Computed values

Within ωB97M-V/SMD//B3LYP-D4, the aqueous cleavage of the Si-N bond of Si(NH2)3-NH2 (a cluster model of silicon nitride) by acetic acid (associative attack at 1 molar etchant, with 3 more water molecules included explicitly) (remark: this method missed its lab check) is found to have an electronic complexation energy (reactant complex minus separated reactants) of -55.8 kJ/mol, an electronic energy of the first transition state (Si-O bond formation) relative to the separated reactants of -50.9 kJ/mol, an E_el(adduct intermediate) − E_el(separated reactants) of -83.1 kJ/mol, a TS2 electronic energy (Si-N bond breaks, vs. free reactants) of -52.0 kJ/mol and a ΔE_elec of the product complex vs. separated reactants of -126.6 kJ/mol.
Within ωB97M-V/SMD//B3LYP-D4, OH⁻ attack on SiH3-F in water leading to Si–F cleavage (associative attack at 1 molar etchant, with 3 more water molecules included explicitly) (remark: this method missed its lab check) is found to have an electronic complexation energy (reactant complex minus separated reactants) of -14.0 kJ/mol, an E_el(adduct intermediate) − E_el(separated reactants) of -88.1 kJ/mol, a TS2 electronic energy (Si-F bond breaks, vs. free reactants) of -80.3 kJ/mol and a ΔE_elec of the product complex vs. separated reactants of -93.5 kJ/mol.
the aqueous cleavage of the Si-O bond of Si(CH(CH3)2)(OH)2-OSiH3 (a cluster model of a low-k film or a silane's monolayer) by OH⁻ (associative attack at 1 molar etchant, with 3 more water molecules included explicitly) was studied in ωB97M-V/SMD//B3LYP-D4 (remark: this method missed its lab check), where its electronic complexation energy (reactant complex minus separated reactants) equals -87.1 kJ/mol, its electronic energy of the first transition state (Si-O bond formation) relative to the separated reactants equals -32.0 kJ/mol, its E_el(adduct intermediate) − E_el(separated reactants) equals -55.3 kJ/mol, its TS2 electronic energy (Si-O bond breaks, vs. free reactants) equals -44.4 kJ/mol and its ΔE_elec of the product complex vs. separated reactants equals -79.8 kJ/mol.
the aqueous cleavage of the Hf-O bond of HfF3-OSi(OH)3 (a cluster model of a silicate of Hf) by H3PO4 (3 further explicit waters, etchant at 1 mol/L, a path on which the metal first binds the new group) was studied in ωB97M-V/SMD//B3LYP-D4 (remark: this method missed its lab check; includes the metal's uptake of water; the metal may hold too few waters; forms with a further bridge, which can be much lower, were left out), where its electronic complexation energy (reactant complex minus separated reactants) equals -158.7 kJ/mol, its ΔE_elec(separated reactants → IM1, bond unbroken, new metal-bound group other than H2O) equals -129.1 kJ/mol, its electronic energy of TS2 (H transfer) relative to the separated reactants equals -122.3 kJ/mol, its ΔE_el of INT2 vs. separated reactants (scissile bond intact, new non-aqua ligand on the metal) equals -174.9 kJ/mol, its TS3 electronic energy (H transfer, vs. free reactants) equals -158.7 kJ/mol and its electronic energy of the third intermediate relative to the separated reactants (with the bond whole and a new group other than water on the metal) equals -164.5 kJ/mol.
Within ωB97M-V/SMD//B3LYP-D4, the breaking of the In-N bond in a cluster model of InN, In(OH)F(H2O)-NHIn(OH)2(H2O), on reaction with HCl in the aqueous phase (with 3 extra waters treated explicitly, 1 mol L⁻¹ preassembled etchant, metal first coordinates the incoming group) (remark: this method missed its lab check; includes the metal's uptake of water; the metal may hold too few waters; forms with a further bridge, which can be much lower, were left out) is found to have an electronic complexation energy (reactant complex minus separated reactants) of -162.0 kJ/mol, an electronic energy of the first transition state (In-Cl bond formation) relative to the separated reactants of -131.8 kJ/mol, a relative electronic energy of the intermediate with the bond uncleaved and a new ligand other than water at the metal center (separated reactants = 0) of -176.1 kJ/mol, a TS2 electronic energy (In-N bond breaks, vs. free reactants) of -106.8 kJ/mol and a ΔE_elec of the product complex vs. separated reactants of -169.7 kJ/mol.
the aqueous cleavage of the Si-O bond of SiF3-OSi(OH)2F (a cluster model of SiO2) by water (3 further explicit waters, in pure water, associative path) was studied in ωB97M-V/SMD//B3LYP-D4 (remark: this method missed its lab check), where its electronic complexation energy (reactant complex minus separated reactants) equals -49.9 kJ/mol, its electronic energy of the first transition state (Si-O bond formation) relative to the separated reactants equals -49.5 kJ/mol, its electronic energy ΔE of the first intermediate (an adduct) with the separated reactants as zero equals -65.9 kJ/mol, its electronic energy of TS2 (H transfer) relative to the separated reactants equals -49.9 kJ/mol, its electronic energy of the adduct intermediate IM2 with respect to the separated reactants equals -67.9 kJ/mol and its TS3 electronic energy (H transfer, vs. free reactants) equals -36.6 kJ/mol.
the aqueous cleavage of the Si-Ge bond of Si(OSiH3)3-GeH3 (a cluster model of SiGe under its native oxide) by F⁻ (3 further explicit waters, etchant at 1 mol/L, associative path) was studied in ωB97M-V/SMD//B3LYP-D4 (remark: this method missed its lab check), where its electronic complexation energy (reactant complex minus separated reactants) equals -31.8 kJ/mol, its electronic energy of the first transition state (Si-F bond formation) relative to the separated reactants equals -40.3 kJ/mol, its electronic energy ΔE of the first intermediate (an adduct) with the separated reactants as zero equals -60.0 kJ/mol, its TS2 electronic energy (Si-Ge bond breaks, vs. free reactants) equals -32.6 kJ/mol, its electronic energy change from the isolated reactants to the second intermediate (bond cleaved, center bearing a new group) equals -53.1 kJ/mol and its E_elec of the Si–O bond-forming transition state TS3 relative to the sum of the isolated reactant energies equals -40.4 kJ/mol.
Within ωB97M-V/SMD//B3LYP-D4, the aqueous reaction of water with the SiGe model cluster Ge(OH)2F-SiH3 that breaks the Ge–Si bond (extra explicit H2O: 3, medium: pure water, mechanism: associative) (remark: this method missed its lab check) is found to have an electronic complexation energy (reactant complex minus separated reactants) of -31.9 kJ/mol, an electronic energy of the first transition state (Ge–O bond formation with 2 hydrogen transfers) with respect to the isolated reactants of 14.3 kJ/mol, an electronic energy ΔE of the first intermediate (an adduct) with the separated reactants as zero of -5.1 kJ/mol, a TS2 electronic energy (Ge-Si bond breaks, vs. free reactants) of 137.6 kJ/mol, an electronic energy change from the isolated reactants to the second intermediate (bond cleaved, center bearing a new group) of 132.3 kJ/mol and a relative electronic energy of TS3 (transfer of 2 H, separated reactants = 0) of 141.1 kJ/mol.
the attack of aqueous HF on GeH(SiH3)F–H (molecular model of SiGe) with Ge–H bond rupture (associative attack at 1 molar etchant, with 3 more water molecules included explicitly) was studied in ωB97M-V/SMD//B3LYP-D4 (remark: this method missed its lab check), where its electronic complexation energy (reactant complex minus separated reactants) equals -26.1 kJ/mol, its electronic energy of the first transition state (Ge–F bond formation with 2 hydrogen transfers) with respect to the isolated reactants equals -11.0 kJ/mol, its E_el(adduct intermediate) − E_el(separated reactants) equals -11.3 kJ/mol, its electronic energy of the second transition state relative to the separated reactants (Ge-H breaks and 2 H transfers) equals 85.3 kJ/mol and its ΔE_elec of the product complex vs. separated reactants equals -34.6 kJ/mol.
Within ωB97M-V/SMD//B3LYP-D4, the reaction SiF3-OSiH3 + HF + H3PO4 (aq, Si-O cleavage, SiO2 cluster model) (3 more waters included explicitly, 1 mol dm⁻³ etchant with its components already associated, proceeds associatively) (remark: this method missed its lab check) is found to have an electronic complexation energy (reactant complex minus separated reactants) of -23.8 kJ/mol, an electronic energy of TS1 (Si–F bond formation and H transfer) relative to the separated reactants of -11.2 kJ/mol, an electronic energy ΔE of the first intermediate (an adduct) with the separated reactants as zero of -62.8 kJ/mol, an electronic energy of TS2 (Si–O bond formation) relative to separated reactants of -43.2 kJ/mol, an electronic energy of the adduct intermediate IM2 with respect to the separated reactants of -62.4 kJ/mol and a relative electronic energy of TS3 (transfer of 2 H, separated reactants = 0) of -58.7 kJ/mol.
Within ωB97M-V/SMD//B3LYP-D4, the oxidative reaction between the HO2⁻ ion and the Ge–H bond of Ge(SiH3)(OH)2–H (model cluster for SiGe) in aqueous medium (one-step oxidation pathway at c_etchant = 1 M, model with 3 additional explicit H₂O) (remark: this method missed its lab check) is found to have an electronic complexation energy (reactant complex minus separated reactants) of -50.0 kJ/mol and a ΔE_elec of the product complex vs. separated reactants of -443.6 kJ/mol.
Within ωB97M-V/SMD//B3LYP-D4, the aqueous cleavage of the In-O bond of In(OH)2(H2O)-OSn(OH)3 (a cluster model of an oxide of In, Ga, Zn or Sn, such as IGZO or ITO) by H2O2 (keeping its O-O bond) (3 additional explicit waters, etchant concentration 1 mol/L, via initial coordination of the entering group to the metal) (remark: this method missed its lab check; includes the metal's uptake of water; the metal may hold too few waters; forms with a further bridge, which can be much lower, were left out) is found to have an electronic complexation energy (reactant complex minus separated reactants) of -147.3 kJ/mol, an electronic energy of the first transition state (In-O bond formation) relative to the separated reactants of -137.7 kJ/mol, a ΔE_elec(separated reactants → IM1, bond unbroken, new metal-bound group other than H2O) of -147.2 kJ/mol, an electronic energy of the transition state involving 2 hydrogen transfers (TS2) referenced to the infinitely separated reactants of -120.7 kJ/mol, a ΔE_el of INT2 vs. separated reactants (scissile bond intact, new non-aqua ligand on the metal) of -153.5 kJ/mol and a ΔE_el of the In–O bond-breaking transition state TS3 vs. separated reactants of -117.3 kJ/mol.
the cleavage of the Si–Br bond by water, assisted by HF, in the Si(SiH3)3–Br cluster model of halogen-etched silicon in aqueous solution (associative attack at 1 molar etchant, with 3 more water molecules included explicitly) was studied in ωB97M-V/SMD//B3LYP-D4 (remark: this method missed its lab check), where its electronic complexation energy (reactant complex minus separated reactants) equals -30.7 kJ/mol, its E_el(adduct intermediate) − E_el(separated reactants) equals -43.4 kJ/mol, its electronic energy of the second transition state (Si–Br bond breaking with 2 hydrogen transfers) with respect to the isolated reactants equals -35.9 kJ/mol and its ΔE_elec of the product complex vs. separated reactants equals -46.2 kJ/mol.
the aqueous oxidation of the Ge-Si bond of Ge(SiH3)(OH)2-SiH3 (a cluster model of SiGe) by H2O2 with F⁻ (3 further explicit waters, etchant at 1 mol/L, its parts already together, multistep oxidation) was studied in ωB97M-V/SMD//B3LYP-D4 (remark: this method missed its lab check), where its electronic complexation energy (reactant complex minus separated reactants) equals -47.5 kJ/mol, its electronic energy of the first intermediate relative to the separated reactants (with the bond whole) equals -49.0 kJ/mol, its electronic energy of the second transition state relative to the separated reactants (Si-O forms, Ge-Si breaks and H transfer) equals -10.6 kJ/mol, its electronic energy of the second intermediate relative to the separated reactants (with the bond broken and nothing in its place) equals -60.5 kJ/mol, its ΔE_el of the Si–F bond-breaking transition state TS3 vs. separated reactants equals -11.6 kJ/mol and its electronic energy of the third intermediate relative to the separated reactants (with the bond broken and nothing in its place) equals -36.8 kJ/mol.
Within ωB97M-V/SMD//B3LYP-D4, the cleavage by aqueous H3PO4 of the Nb–N bond in a NbO(OH)2-NHNbO(OH)2 cluster modeling the oxidized surface of niobium nitride (3 additional explicit waters, etchant concentration 1 mol/L, via initial coordination of the entering group to the metal) (remark: this method missed its lab check; includes the metal's uptake of water; the metal may hold too few waters; forms with a further bridge, which can be much lower, were left out) is found to have an electronic complexation energy (reactant complex minus separated reactants) of -116.1 kJ/mol, an electronic energy of the first transition state (Nb-O bond formation) relative to the separated reactants of -107.6 kJ/mol, a ΔE_elec(separated reactants → IM1, bond unbroken, new metal-bound group other than H2O) of -129.6 kJ/mol, an electronic energy of TS2 (H transfer) relative to the separated reactants of -118.4 kJ/mol, a ΔE_el of INT2 vs. separated reactants (scissile bond intact, new non-aqua ligand on the metal) of -177.1 kJ/mol and an E_elec of the Nb–O bond-forming transition state TS3 relative to the sum of the isolated reactant energies of -164.0 kJ/mol.
the aqueous cleavage of the Si-O bond of SiF2-O in the ring SiF2O(SiH2O)2 (a cluster model of strained SiO2) by HF with H3O⁺ (3 more waters included explicitly, 1 mol dm⁻³ etchant with its components already associated, proceeds associatively) was studied in ωB97M-V/SMD//B3LYP-D4 (remark: this method missed its lab check), where its electronic complexation energy (reactant complex minus separated reactants) equals -36.2 kJ/mol, its electronic energy of TS1 (Si–F bond formation and H transfer) relative to the separated reactants equals -15.6 kJ/mol, its electronic energy ΔE of the first intermediate (an adduct) with the separated reactants as zero equals -25.7 kJ/mol, its electronic energy of TS2 (H transfer) relative to the separated reactants equals -20.8 kJ/mol, its electronic energy of the adduct intermediate IM2 with respect to the separated reactants equals -28.3 kJ/mol and its ΔE_el of the Si–O bond-breaking transition state TS3 vs. separated reactants equals -28.2 kJ/mol.
Within ωB97M-V/SMD//B3LYP-D4, B–O bond cleavage in B(OH)2-OSi(OH)3 (a borosilicate glass cluster model) by NH2O⁻ in aqueous solution (associative attack at 1 molar etchant, with 3 more water molecules included explicitly) (remark: this method missed its lab check) is found to have an electronic complexation energy (reactant complex minus separated reactants) of -103.5 kJ/mol, an electronic energy of the first transition state (B-O bond formation) relative to the separated reactants of -81.7 kJ/mol, an E_el(adduct intermediate) − E_el(separated reactants) of -120.2 kJ/mol, a TS2 electronic energy (B-O bond breaks, vs. free reactants) of -72.7 kJ/mol and a ΔE_elec of the product complex vs. separated reactants of -83.8 kJ/mol.
the cleavage of the Si–N bond of the silicon nitride cluster model Si(NHSiH3)2(OH)-NHSiH3 by H3PO4 in aqueous solution (associative attack at 1 molar etchant, with 3 more water molecules included explicitly) was studied in ωB97M-V/SMD//B3LYP-D4 (remark: this method missed its lab check), where its electronic complexation energy (reactant complex minus separated reactants) equals -47.1 kJ/mol, its electronic energy ΔE of the first intermediate (an adduct) with the separated reactants as zero equals -69.3 kJ/mol, its electronic energy of TS2 (H transfer) relative to the separated reactants equals -54.3 kJ/mol, its electronic energy of the adduct intermediate IM2 with respect to the separated reactants equals -75.8 kJ/mol, its ΔE_el of the Si–N bond-breaking transition state TS3 vs. separated reactants equals -58.8 kJ/mol and its ΔE_elec of the product complex vs. separated reactants equals -104.3 kJ/mol.
Ge-Ge bond breaking by HF in aqueous germanium etching (cluster model GeH(GeH3)F-GeH3) (associative attack at 1 molar etchant, with 3 more water molecules included explicitly) was studied in ωB97M-V/SMD//B3LYP-D4 (remark: this method missed its lab check), where its electronic complexation energy (reactant complex minus separated reactants) equals -28.2 kJ/mol, its electronic energy of the first transition state (Ge–F bond formation with 2 hydrogen transfers) with respect to the isolated reactants equals -10.7 kJ/mol, its electronic energy ΔE of the first intermediate (an adduct) with the separated reactants as zero equals -11.3 kJ/mol, its second-transition-state electronic energy ΔE measured from the isolated reactants (Ge–Ge bond scission) equals 92.8 kJ/mol, its electronic energy change from the isolated reactants to the second intermediate (bond cleaved, center bearing a new group) equals 94.8 kJ/mol and its relative electronic energy of TS3 (transfer of 2 H, separated reactants = 0) equals 97.4 kJ/mol.
the breaking of the Si-Ge bond in a cluster model of SiGe, Si(GeH3)2F-GeH3, on reaction with HF in the aqueous phase (associative attack at 1 molar etchant, with 3 more water molecules included explicitly) was studied in ωB97M-V/SMD//B3LYP-D4 (remark: this method missed its lab check), where its electronic complexation energy (reactant complex minus separated reactants) equals -29.6 kJ/mol, its electronic energy of the first transition state (Si–F bond formation with 2 hydrogen transfers) with respect to the isolated reactants equals -16.4 kJ/mol, its E_el(adduct intermediate) − E_el(separated reactants) equals -23.7 kJ/mol, its electronic energy of the second transition state (Si–Ge bond breaking with hydrogen transfer) with respect to the isolated reactants equals 28.0 kJ/mol and its ΔE_elec of the product complex vs. separated reactants equals -106.8 kJ/mol.
Within ωB97M-V/SMD//B3LYP-D4, the H3PO4-facilitated reaction of water with Si(OH)3-F that breaks the Si–F bond in aqueous solution (associative attack at 1 molar etchant, with 3 more water molecules included explicitly) (remark: this method missed its lab check) is found to have an electronic complexation energy (reactant complex minus separated reactants) of -56.1 kJ/mol, an electronic energy of the first transition state (Si-O bond formation) relative to the separated reactants of -19.9 kJ/mol, an electronic energy ΔE of the first intermediate (an adduct) with the separated reactants as zero of -31.5 kJ/mol, an electronic energy of TS2 (H transfer) relative to the separated reactants of -18.5 kJ/mol, an electronic energy of the adduct intermediate IM2 with respect to the separated reactants of -21.2 kJ/mol and an electronic energy at the third saddle point (breaking Si···F bond, transfer of H) with the separated reactants taken as zero of 11.1 kJ/mol.
Ge-H oxidation in Ge(SiH3)2F-H (SiGe model cluster) by CH3COOOH(aq) (extra explicit H2O: 3, etchant: 1 mol/L, reaction type: multistep oxidation) was studied in ωB97M-V/SMD//B3LYP-D4 (remark: this method missed its lab check), where its electronic complexation energy (reactant complex minus separated reactants) equals -37.5 kJ/mol, its E_el(adduct intermediate) − E_el(separated reactants) equals -44.8 kJ/mol and its ΔE_elec of the product complex vs. separated reactants equals -431.5 kJ/mol.
the aqueous cleavage of the Si-Si bond of SiH2-SiH2 in the ring SiH2(SiH2)5 (a cluster model of amorphous silicon) by water (3 further explicit waters, in pure water, associative path) was studied in ωB97M-V/SMD//B3LYP-D4 (remark: this method missed its lab check), where its electronic complexation energy (reactant complex minus separated reactants) equals -20.1 kJ/mol, its electronic energy of the first transition state (Si–O bond formation with 2 hydrogen transfers) with respect to the isolated reactants equals 71.4 kJ/mol, its electronic energy ΔE of the first intermediate (an adduct) with the separated reactants as zero equals 70.3 kJ/mol, its second-transition-state electronic energy ΔE measured from the isolated reactants (Si–Si bond scission) equals 84.9 kJ/mol, its electronic energy change from the isolated reactants to the second intermediate (bond cleaved, center bearing a new group) equals 66.6 kJ/mol and its relative electronic energy of TS3 (transfer of 2 H, separated reactants = 0) equals 79.8 kJ/mol.
Within ωB97M-V/SMD//B3LYP-D4, aqueous-phase Ge–H scission of GeF3-H by HF (associative attack at 1 molar etchant, with 3 more water molecules included explicitly) (remark: this method missed its lab check) is found to have an electronic complexation energy (reactant complex minus separated reactants) of -14.5 kJ/mol, an electronic energy ΔE of the first intermediate (an adduct) with the separated reactants as zero of -42.9 kJ/mol, an electronic energy of the second transition state relative to the separated reactants (Ge-F forms and H transfer) of 0.8 kJ/mol, an electronic energy of the adduct intermediate IM2 with respect to the separated reactants of -50.7 kJ/mol, an electronic energy of the third transition state relative to the separated reactants (Ge-H breaks and H transfer) of 29.1 kJ/mol and a ΔE_elec of the product complex vs. separated reactants of -77.2 kJ/mol.